[r2SCAN] orthorhombic Cs2VSe3 [Cmcm], (001) facet (remark: may be polar): surface energy per unit area = 0.57 J/m^2